Task: estimate the LDA result for the (001) surface of rutile VO2 in P42/mnm (5.6 Å film).
Answer: magnetic moment per atom 0.3 μB/atom